We ran PBEsol+DMFT on barium titanium sulfide [Cmmm] and found that its maximum long-time d-shell magnetic moment in the paramagnetic phase is 0.000 μ_B and its largest instantaneous d-shell magnetic moment is 1.450 μ_B.